First-principles data

RPBE//rev-vdW-DF2 run on elementary step cyclo[CH(O)CH2CH2CHCHCH2CH2CH]* → cyclo[C(O)CH2CH2CHCHCH2CH2CH]* + H* on the Cu(111) surface (remark: not checked against measurements) finished: reaction energy for separately adsorbed reactants and products = 0.03 eV
r²SCAN+rVV10 run on methylated a-SiO2 (SiOCH model) with 2.8 Si-CH3 and 1.4 OH per nm², reaction OH* + HexSH → C6H13S* + H2O (HexSH = hexanethiol), 1.45 nm² supercell (remark: not checked against measurements; one patch of a glass that a learned potential made; the slab may have a lower form) finished: ΔE, separated reactants → adsorbed products = -0.07 eV, reaction energy to the fully separated products, referenced to the separated reactants = 0.29 eV, energy required to desorb the gaseous product = 0.37 eV
ωB97M-V//r²SCAN+rVV10 run on amorphous Si2N2O with 1.7 NH2, 3.4 OH and 3.4 NH per nm², reaction SiCl4 → SiCl3* + Cl*, 1.18 nm² cell (remark: not checked against measurements; its edge-sharing tetrahedra may be unusually reactive; one patch of a glass that a learned potential made; the slab has a lower form) finished: ΔE, separated reactants → adsorbed products = -1.39 eV
rev-vdW-DF2//r²SCAN+rVV10 run on Mo native oxide, modeled as a-MoO3 with 4.1 OH/nm², reaction OH* + BuSH → SBu* + H2O (BuSH = butanethiol), 1.46 nm² supercell (remark: not checked against measurements; one patch of a glass that a learned potential made) finished: ΔE, separated reactants → adsorbed products = -0.07 eV, reaction energy to the fully separated products, referenced to the separated reactants = 1.05 eV, energy of the separated products relative to the separated reactants, with surface annealing = 0.88 eV, energy required to desorb the gaseous product = 1.12 eV
rev-vdW-DF2//r²SCAN+rVV10 run on dimer-reconstructed Si(100)-(2×1) surface with each dimer atom capped by one Cl, etch step (*Si)2SiCl2 → the surface without it + SiCl2(g) (SiCl2 leaving; once the site has reacted with 1 HCl), 1.18 nm² surface cell (remark: r2SCAN+rVV10 missed its lab check on desorption; includes the strain of a crowded layer) finished: reaction energy to the separated products = 2.36 eV, ΔE_des of the gaseous product = 0.53 eV
r²SCAN on r²SCAN+rVV10 geometries run on amorphous ZrO2 network, reaction Zr-O + H2 → Zr-H + H-O of one molecule with one Zr-O bond, attack at the Zr of one ZrO7 unit, 2.02 Å bond taken as typical, leaving O shared by 3 Zr at 107° and 145° to this bond (remark: the same calculation in r2SCAN+rVV10 missed its lab check on reaction energies; a learned potential made the glass; other bonds change too; the search is unsure in glasses with a metal; the attacked bond doesn't fully break) finished: net reaction energy E_rxn (reference: molecule in vacuum and empty glass matrix, negative values favorable) = 1.38 eV
optB88-vdW//rev-vdW-DF2 run on AlH3Cl(a) → AlH3(a) + Cl(a) on the Al-terminated (110) face of Al3Ta (remark: this method puts whole depositions too far uphill) finished: reaction energy for separately adsorbed reactants and products = -0.08 eV
rev-vdW-DF2 run on bond scission of adsorbed MoOCl2 that gives MoOCl* and Cl* on molybdenum (110) (remark: this method puts whole depositions too far uphill) finished: reaction energy for separately adsorbed reactants and products = -0.69 eV